Within LAK on r2SCAN geometries, a Ga atom (bonded to 4 O; 3.13 Å from the defect) at interstitial H (charge -1; as H on metal; nearest metals Zn at 1.7 Å, Zn at 1.7 Å, Zn at 2.6 Å, Ga at 2.7 Å and Zn at 2.7 Å) in amorphous Ga-Zn-O with Ga:Zn = 1:2 (remark: such values missed their lab check; a learned potential made the glass; usually not the lowest form at this charge) is found to have a ⁷¹Ga quadrupole coupling C_Q (eQV_zz/h) of 25.2 MHz.
the reaction COH* → CO* + H* on Si/Ti-terminated C54-TiSi2(131) (axes a < b < c) was studied in RPBE//rev-vdW-DF2 (remark: not checked against measurements), where its reaction energy relative to isolated adsorbed species, without coadsorbate interactions equals -0.84 eV.
Within r2SCAN molecular dynamics, a recoiling Te atom in Sb2Te3 (tetradymite structure, bonded to 6 Sb, 140-atom cell at 0 K, at r2SCAN+rVV10's lattice, kicked along [0.09 0.91 -1 -0.23], 41° from pointing at a bonded neighbour, on a line that passes 0.9 Å from the Te atom 4.3 Å ahead) (remark: not checked against measurements; from the kinematics of one head-on collision with a free atom) is found to have a minimum xenon ion kinetic energy to reach the recoil threshold for any stable defect of 16.4 eV and a minimum incident electron energy to transfer the threshold displacement energy (any surviving defect) of 601 keV.
Within transition-state theory on rev-vdW-DF2//r2SCAN+rVV10, the reaction O-Ta(NMe2)4* + H2O → O-Ta(NMe2)3(OH)* + HNMe2 (co-reactant's ligand exchange; following O-H* + Ta(NMe2)5 → O-Ta(NMe2)4* + HNMe2; the grafted Ta is bonded to one O of the surface) on hydroxylated α-Al$_{2}$O$_{3}$(0001) with 15.3 bridging OH per nm² (lateral cell size 1.37 nm²) (remark: r2SCAN+rVV10 missed its lab check on barriers; a higher saddle may lie on the way) is found to have a log10 of the gas-surface reaction rate per available site (s⁻¹) at a reactant partial pressure of 1 Torr and 100 °C of 0.6, a log10 of the gas-surface reaction rate per available site (s⁻¹) at a reactant partial pressure of 1 Torr and 200 °C of 0.7, a log10 of the gas-surface reaction rate per available site (s⁻¹) at a reactant partial pressure of 1 Torr and 300 °C of 0.8, a log10 of the gas-surface reaction rate per available site (s⁻¹) at a reactant partial pressure of 1 Torr and 400 °C of 0.9, a log10 surface reaction rate constant (s⁻¹, from the adsorbed state, 100 °C) of 3.5 and a log10 surface reaction rate constant (s⁻¹, from the adsorbed state, 200 °C) of 5.2.